First-principles data

LDA gives SnPb3Se4 in Pm-3m (remark: doubtful: it includes the strain energy of another functional's geometry) a ΔH_mix relative to PbSe (Fm3̄m) and SnSe (Fm3̄m) of 2.687 meV atom⁻¹. LDA gives cubic PbSn₃Se₄ in Pm3̄m, no. 221 (remark: doubtful: it includes the strain energy of another functional's geometry) a ΔH_mix relative to PbSe (Fm3̄m) and SnSe (Fm3̄m) of 2.533 meV atom⁻¹.